First-principles data

YInS3 in Cmc21; HSE06+D3(BJ); softest optical mode frequency at q = 0 (negative if unstable) 40.99 cm⁻¹
SiGeBi₂Se₆ in P31m; r2SCAN+D3(BJ) (remark: doubtful); average electron effective mass 0.18 m_0
GeSi₂ in Imma, -2% biaxial strain in the (001) plane; LDA; cell volume per atom 20 A^3/atom
NaSr₄B₃N₆ in Im-3m; SG4; calculated lowest direct bandgap 2.787 eV
FePTe in P2₁/c; HSE06; calculated VBM–CBM gap 1.9 eV
Ag₂AuIn in P4/mmm; PET-OMAD-S (machine-learned potential) (remark: without LO-TO splitting); highest optical phonon frequency at Γ 151 cm⁻¹
InGaS₃ in Cmc2₁; PET-MAD-S 1.6+D3(BJ) (machine-learned potential) (remark: without LO-TO splitting); highest optical phonon frequency at Γ 385 cm⁻¹
tetragonal YSi₂, -1.5% biaxial strain in the (110) plane; r²SCAN; softest optical mode frequency at q = 0 (negative if unstable) 108.5 cm⁻¹
W₂Ru₃Al₃ in Amm2; HSE06; calculated VBM–CBM gap 0.0 eV
NbMo₂Al₉ in Fmmm; WC; near-Fermi-level density of states (DOS, window half-width ≈ 0.4 eV) 0.412 states/eV per atom
ScPd₂AgGa₂ in P-3m1; N12; calculated VBM–CBM gap 0.0 eV
Ba₂ZrSnO₆ in R-3; r²SCAN; highest phonon frequency at q = 0 for the cell used in the calculation 776.2 cm⁻¹